Simulation summary

- ScPd2Sb (Fm-3m): mBEEF N(E) within ~0.2 eV of E_F 0.319 states/eV per atom, mean Fermi velocity ⟨v_F⟩ 5.063 10⁵ m/s
- alpha-tungstia (P4/nmm), +4.5% shear, axes [100] and [001]: DFT (LDA) E(ε) − E(0) 5.419 meV atom⁻¹, shearing stress 2.846 GPa
- SnRb₂H₅F (I4mm), +0.75% [100] uniaxial strain: DFT-HSE06 c-axis length 9.174 angstrom, mass per unit volume 3.205 g/cm³, mean nearest-neighbor separation 2.126 angstrom, minimum first-shell distance around F 2.177 angstrom, maximum distance from F to its first-shell neighbors 2.177 angstrom, mean transverse strain ε_trans -0.230 %
- In₃Ga₃P₂Sb₄ (Cm), under biaxial strain of +3% in the (001) plane: DFT-PBEsol E(ε) − E(0) 15.82 meV atom⁻¹, mean in-plane stress σ_∥ (positive = tensile) 2.871 GPa
- TiFe₄Si₃ (P4/mmm): MACE-MPA-0 (machine-learned potential) frequency of the lowest Γ-point optical mode (negative values denote imaginary frequencies) 171.9 cm-1
- Mn₄V₃Ti (Pmmm): PET-OMat-S (machine-learned potential) average volume per atom 12 A^3/atom
- Bi₂SnHg (P4/mmm): DFT-PBEsol (remark: doubtful) total-energy difference E − E(ordered Fm-3m) 0.047 meV atom⁻¹
- AgCo₂Nb (P4/mmm), P4/mmm atomic arrangement with 33% mixed pairs: AM05 (remark: doubtful: it includes the strain energy of another functional's geometry) total-energy difference E − E(ordered Fm-3m) -38.80 meV atom⁻¹
- PbRaCl₆ (R-3), lattice fixed to that of RaSnCl₆: MS1 directional harmonic mean hole mass ⟨1/m_h*⟩⁻¹ 2.296 m_e
- Ni₃Ti (Pmmn): DFT-r2SCAN lattice parameter a 4.069 angstrom, lattice constant b 5.056 angstrom, c-axis length 4.466 angstrom, mass per unit volume 8.095 g/cm³, mean nearest-neighbor separation 2.492 angstrom, minimum first-shell distance around Ti 2.530 angstrom
- wolframite indium orthotantalate: DFT-r2SCAN E_onset (α = 10 μm⁻¹) 4.702 eV, reflectance at 589 nm 13.91 %, index of refraction n for 589 nm light 2.189, extinction coefficient at 589 nm 0.000, index of refraction n for 193 nm light 2.254
- ScTlCs₂Cl₆ (P4/mmm): DFT-PBEsol N(E) within ~0.2 eV of E_F 0.158 states/eV per atom